Computed values

formula & space group & system & method & calculated band gap [eV] \\
\hline
Li3NbO4 & I4/mmm & - & HSE & 2.69 \\
La2Se2HF & P-6m2 & - & SCAN & 2.26 \\
orthorhombic TiVRu₂N₂ & Imm2 & - & r²SCAN & 0.00 \\
tetragonal HfZrSn & P4/nmm & - & BEEF-vdW & 0.00 \\
trigonal KRhS₂ & P3̄m1 & - & r2SCANh & 2.08 \\
orthorhombic Al₆NP₅ & Pmm2 & - & evGW0@PBEsol & 1.31 \\
Heusler NbCo₂Al & - & biaxially strained by +1.6% in the (001) plane, cell otherwise fixed & rSCAN & 0.00 \\
CdAl3N & Pm-3m & - & HISS & 0.00 \\
rhombohedral CdHg₄S₄Se & R3m & - & B3PW91 & 0.72 \\
monoclinic Cs₂LaBiS₄ & P2/m & - & vdW-DF-cx & 1.93 \\
monoclinic BiIn₂SbTe₆ & Pm & - & HSE & 0.40 \\
ZrTiSe2Te2 & P3m1 & - & HISS & 0.00 \\
monoclinic BaSrSn₂Te₄ & P2/m & - & HSE & 1.69 \\
orthorhombic AgSbS & Pnma & - & r2SCANh & 0.84 \\
hexagonal WTiS₂Se₂ & P6̄m2 & - & SCAN & 0.00 \\
PbTiF6 & Fm-3m & - & HSEsol & 5.48 \\